Computed values

La2PdRh (space group Pm) was studied in optB88-vdW (remark: doubtful: it includes the strain energy of another functional's geometry), where its ΔH_mix relative to LaRh (Cmcm) and LaPd (Cmcm) equals -15.97 meV/atom.